Formula, System, Method, Remark, Result
amorphous silicon oxyfluoride (SiOF) whose F atomic fraction is 7% (represented by Si₃₆F₈O₆₈), "reaction Si-O + HF → Si-F + H-O of one molecule with one Si-O bond, one typical bond, r = 1.63 Å, θ(Si–O–Si) = 130°, nearest neighbors of attacked Si: 4 O, of leaving O: 2 Si", r2SCAN on r2SCAN+rVV10 geometries, the same calculation in r2SCAN+rVV10 missed its lab check on reaction energies; the glass is a bond-switching model, "reaction energy (from the free gas and the empty glass, negative if favourable) -0.05 eV"
amorphous SiO2 with 4.1 OH per nm², "reaction O-[C3H9Si]* + Si2Cl6 → O-Si(SiCl3)Cl2* + [C3H9Si]Cl at a full inhibitor layer of (dimethylamino)trimethylsilane (bound by SiMe3(NMe2) + H* → SiC3H9* + C2H7N; 2.8 per nm²), less one molecule per cell,, 1.45 nm² cell", HSE06-D3(BJ)//r2SCAN+rVV10, not checked against measurements; one patch of a glass that a learned potential made; the slab has a lower form, reaction energy (from the separated reactants to the adsorbed products) 0.13 eV; reaction energy (from the separated reactants to the separated products) 0.09 eV
the reaction W(OH)* → W* + OH* on W(110), -, rev-vdW-DF2, this method puts whole depositions too far uphill, reaction energy (each species adsorbed separately) 0.12 eV
BHOH(a) → BH(a) + OH(a) on the molybdenum (110) surface, -, optB88-vdW//rev-vdW-DF2, not checked against measurements, reaction energy (each species adsorbed separately) -0.12 eV
otherwise H-terminated Si(110), "reaction GeH3* → GeH* + H2(g) (elimination from an adsorbed fragment; the group's H leaves with one of its own H atoms) at two bonded surface atoms (Si-GeH3 and Si-H), surface supercell of 1.25 nm²", ωB97M-V//r2SCAN+rVV10, not checked against measurements; the surface rearranged as it relaxed, "reaction energy (to the separated products) 1.50 eV; reaction energy (to the adsorbed products, before desorption) 1.36 eV; desorption energy of the gaseous product 0.15 eV"
conversion of adsorbed H₂O and adsorbed iodine into adsorbed HI and adsorbed OH on Ni(111), -, rev-vdW-DF2, not checked against measurements, reaction energy (each species adsorbed separately) 1.53 eV
decomposition of adsorbed Sc(CH₃C(CH₂)CH₃)Br₂ to adsorbed ScBr₂ and CH₃C(CH₂)CH₃ species on the Al/Sc-terminated (111) surface of Al₃Sc, -, rev-vdW-DF2, this method puts whole depositions too far uphill, reaction energy (each species adsorbed separately) 0.42 eV
clean (0001) facet of Ru, "reaction RuCpEt(CO)2 → C9H9O2Ru* + H* (by C-H scission; RuCpEt(CO)2 = dicarbonyl(cyclopentadienyl)(ethyl)ruthenium), supercell area of 1.01 nm²", optB88-vdW//r2SCAN+rVV10, not checked against measurements, reaction energy (from the separated reactants to the adsorbed products) -2.77 eV